[r2SCAN+rVV10] freestanding HfO2 membrane with (111) faces and 5 cation layers, derived from the centrosymmetric Pbcn polymorph, indexed on a 4.9 × 5.7 × 5.2 Å cell, with 2 × (O replaced by NH) on each face per 48 Å² cell (remark: not checked against measurements; it may have no barrier to the lower form; sensitive to the arrangement of H; only metastable; the k-mesh can miss a band edge): depth of the bulk conduction band minimum below the higher of the two surface vacuum levels = 1.71 eV, electron affinity (EA) based on the bulk conduction band edge, on the side where the vacuum level is lower = 1.37 eV